Simulation summary

We ran transition-state theory on optB88-vdW//r2SCAN+rVV10 on HfCl4 adsorbed on a-SiO₂ surface terminated by 4.1 Si-CH₃ nm⁻² (1.45 nm² periodic slab, gas held at 10 Pa) (remark: not checked against measurements; one patch of a glass that a learned potential made; the slab may have a lower form) and found that its log10 of the equilibrium site occupancy (fraction of sites) by the intact molecule at 250 °C, neglecting reactions is -4.2.

We ran transition-state theory on r2SCAN+rVV10 on HfCl4 adsorbed on a full inhibitor layer of isopropanol (bound by iPrOH → C3H7O* + ½ H2; 4.0 per nm²), less one molecule per cell, on clean tungsten (110) surface (1.48 nm² periodic slab, gas held at 10 Pa) (remark: not checked against measurements; with estimated vibrations) and found that its log10 of the equilibrium site occupancy (fraction of sites) by the intact molecule at 250 °C, neglecting reactions is -9.9.

We ran transition-state theory on rev-vdW-DF2//r2SCAN+rVV10 on butanethiol adsorbed on Ru(0001) slab carrying a complete H adlayer in the fcc hollows (1.01 nm² periodic slab, gas held at 10 Pa) (remark: not checked against measurements) and found that its log10 of the equilibrium site occupancy (fraction of sites) by the intact molecule at 250 °C, neglecting reactions is -8.1.

When H2 adsorbed on a full inhibitor layer of methanesulfonic acid (bound by MeSO3H + NH2* → CH3SO3* + NH3; 3.4 per nm²) on amorphous Si₃N₄ with 4.3×10¹⁴ cm⁻² NH₂ and 4.3×10¹⁴ cm⁻² NH (1.16 nm² periodic slab, gas held at 10 Pa) is calculated with transition-state theory on ωB97M-V//r2SCAN+rVV10 (remark: r2SCAN+rVV10 missed its lab check on layers' densities and losses; one patch of a glass that a learned potential made; the slab has a lower form), the log10 of the equilibrium site occupancy (fraction of sites) by the intact molecule at 250 °C, neglecting reactions is -7.6.